Computed values

According to rev-vdW-DF2, a neutral vacant hafnium site in HfN2Ti (P63/mmc, #194) (32-atom cell, μi = μi(pure element)) (remark: doubtful: it includes the strain energy of another functional's geometry) has an E_form of 4.32 eV.
At the HSE06 level, As4MoNb (P2/m, #10) shows a DOS near EF (about ±0.4 eV) of 0.240 states/eV per atom.
At the PBEsol level, TaW5 (C2/m, #12) shows a Debye characteristic temperature from elastic data of 362.7 K.
When bulk Po (Pm-3m) is measured, the band gap is 0 eV (metallic, no gap). According to HSE06, the alpha-Po(110) surface (11.7 Å thick) has a calculated band gap Eg of 0.00 eV.
According to PBEsol, silicon at the carbon position in CGaV3 (Cmcm, #63) (1 of 6 replaced) has a DOS near EF (about ±0.4 eV) of 0.714 states/eV per atom.
At the HSE06 level, the BeCdSe2(110) surface (I-42d, #122) (8.0 Å thick) shows a calculated band gap Eg of 3.17 eV.
At the PBEsol level, Au3Bi2Sn2 (C2/m, #12) shows a formation energy per atom of -0.11 eV/atom.
At the PBEsol level, CaO5SrW (P1, #1) shows a calculated band gap Eg of 3.49 eV.
At the LDA level, Ta5Ti2C7 (R-3m) shows a DOS near EF (about ±0.4 eV) of 0.306 states/eV per atom.
At the r²SCAN level, CaMgP2Sr (Cmc21, #36) shows a V/N of 24.9 Å³/atom.
According to PET-MAD-S 1.6+D3(BJ) (machine-learned potential), BeSeTeZn (Pmc21, #26) has a bulk modulus of 60 GPa.
At the HSE06 level, a neutral vacant platinum site in Al3Pt2 (P-3m1, #164) (45-atom simulation cell, Pt-rich chemical potentials) (remark: doubtful: it includes the strain energy of another functional's geometry) shows an E_form of 3.43 eV.